SrMgSbI [R3̄m, no. 166] by HSE06 -> theoretical Eg^dir 2.53 eV, bandgap calculated with spin–orbit coupling (SOC) 1.81 eV, theoretical minimum direct band gap with spin-orbit coupling 2.31 eV
TlNpCl₆ [P3̄1c, no. 163] by r²SCAN+rVV10 -> theoretical energy band gap 0.8 eV